Simulation summary

bare Co(0001) surface, surface Co atom (bonded to H and 9 Co; level with the adsorbate-free surface's top heavy atom; one of 2 alike) beside the adsorbed product of the step AlHMe2 → AlMe2* + H*, θ = 1.19 nm⁻²
functional: RPBE ΔSCF on r2SCAN+rVV10 geometries
remark: its lab check passed, but had no case like this; the product may have lower forms; about the mean of a spin-split line
core-level Co 2p3/2 binding-energy shift (relative to the substrate's own line): -0.14 eV

α-cristobalite SiO2(101) with 4.9 single silanols per nm², Co atom (in CHCoO2; bonded to 2 O and C, and to 2 O of the surface) of the adsorbed product of the step O-Co(C5H5)* + HCOOH → O-Co(O2CH)* + CpH (earlier: CoCp2 binds at O-H and loses Cp as CpH), coverage 0.61 per nm²
functional: PBEsol ΔSCF on r2SCAN+rVV10 geometries
remark: not checked against measurements; the product may have lower forms; less sure, as electrons probably drifted into a level that the hole pulls down; about the mean of a spin-split line; functionals disagree widely; less sure for a transition metal in a compound
core-level Co 2p3/2 binding-energy shift (relative to Co bonded to 7 C in gaseous CoCp(CO)2): 0.45 eV